First-principles data

- InGaZnO4 (amorphous), O atom (bonded to 2 Ga and 1 Zn; 3.53 Å from the defect) at an O vacancy (charge 0; the missing O was bonded to 1 In and 3 Ga; nearest metals Ga at 1.8 Å, Ga at 2.3 Å, Ga at 2.3 Å, In at 2.4 Å and Ga at 3.6 Å): DFT-r2SCAN (remark: not checked against measurements; a learned potential made the glass; it may ionize in a larger cell; with the core hole its sign may differ) initial-state O 1s binding-energy shift (relative to its element's mean in the defect-free film) -0.19 eV, initial-state O 1s binding-energy shift (relative to the same atom without the defect) -0.21 eV
- amorphous In2O3, O atom (bonded to 3 In; 3.19 Å from the defect) at interstitial H (charge -1; as a hydroxyl; nearest metals In at 2.7 Å, In at 2.8 Å, In at 2.9 Å, In at 3.0 Å and In at 3.1 Å): DFT-r2SCAN (remark: not checked against measurements; a learned potential made the glass; it may ionize in a larger cell; metals trap two of the electrons, and in HSE06 such forms are almost never as stable as charge +1; without the cell's charged background, about 0.2 eV higher per unit of positive charge; with the core hole its sign may differ) initial-state O 1s binding-energy shift (relative to its element's mean in the defect-free film) -0.20 eV, initial-state O 1s binding-energy shift (relative to the same atom without the defect) 0.02 eV